Simulation summary

Formula  Symmetry  Case  Theory  Remark  Result
RhPt2Ga2  P-3m1  -  LDA  -  average volume per atom 15.0 Å³ per atom
NbPt2  Immm  -0.8% biaxial strain in the (001) plane  r²SCAN  -  softest optical mode frequency at q = 0 (negative if unstable) 108.5 1/cm
Rb4H3Cl  Pm-3m  -  r2SCAN0  -  calculated energy band gap 4.84 eV
Sr2ZnO3  Pnma  +1% biaxial strain in the (100) plane  rigid-ion Morse (force field)  -  strain energy 1.182 meV per atom; mean in-plane normal stress in the tension-positive convention 1.269 GPa
Nb2Cr3Mo  R-3m  -1% biaxial strain in the (0001) plane  r²SCAN  -  unit-cell parameter a 4.911 Å; lattice constant c 12.50 Å; density 8.355 g/cm^3; mean nearest-neighbor separation 2.611 Å; shortest center-to-vertex distance in the Nb coordination polyhedron 2.889 Å; distance from Nb to its farthest first-shell neighbor 3.059 Å
AuSbO4  I-4  -  HSE06  -  average volume per atom 15.6 Å³ per atom
NaIF2  P6_3/mmc  -  HSE06  -  average volume per atom 21.4 Å³ per atom
ordered CuIn0.5Al0.5O2  C2/m  -  r²SCAN  -  formation energy per atom -1.75 eV/atom
NbTe2  P6_3/mmc  -  HSE06+D3(BJ)  -  formation energy per atom -0.55 eV/atom
ScNbO4  C2/m  -  LDA  -  CBM effective mass 0.95 mₑ
SrCaHgF6  Imm2  -  PBEsol  -  average ε∞ 2.715; n_avg (long-wavelength limit, mean over directions) 1.648
Rb2CdF2Cl2  I4/mmm  at 4.5 GPa  HSE06  without LO-TO splitting  maximum zone-center phonon frequency (no LO-TO splitting) 380 1/cm